Calculated properties

We ran r2SCAN on Ca$_3$Ir$_2$As$_4$ (space group C2/m) and found that its computed energy gap is 0.00 eV.
When Er$_4$Si$_2$O$_7$S$_3$ (space group I4$_1$/amd) is calculated with r2SCAN (remark: 4f levels left out), the computed energy gap is 3.08 eV.
We ran HSE06 on CsSmSe$_2$ (space group R-3m) (remark: 4f levels left out) and found that its computed energy gap is 2.55 eV.
When Ni$_5$O$_8$ (space group C2/m) is calculated with HSE06, the computed energy gap is 2.13 eV.